Simulation summary

S$_8$Ti$_3$Zr [R$\bar{3}$m] by rVV10 (remark: doubtful: the gap is so narrow that the bands may be crossed or inverted) => calculated band gap 0.11 eV
AlCu$_8$ [I4/mmm] by DFT-HSE06 => calculated band gap 0.00 eV
Ti3CoS6 [R3], R3 order with 50% unlike pairs by DFT-HSE06 => calculated band gap 0.00 eV [experiment: Co0.3333TiS2 (alloy): band gap 0 eV (a metal, no gap)]
hafnium ditelluride [P6$_3$mc], +1.6% (0001) biaxial strain by mBEEF (remark: doubtful: the gap is so narrow that the bands may be crossed or inverted) => calculated band gap 0.03 eV
NbTe$_4$W, ultrathin sheet by DFT-r2SCAN => calculated band gap 0.00 eV
PRbZn [P$\bar{6}$m2] by r2SCAN+D3(BJ)+SOC => calculated band gap 1.12 eV
As$_4$B$_2$In$_3$Sb [Cm] by GW (G0W0@r2SCAN) => calculated band gap 0.51 eV
Hg$_3$S$_5$Se$_3$Zn$_5$ [P3m1], +0.5% (0001) biaxial strain by DFT-HSE06 => calculated band gap 0.75 eV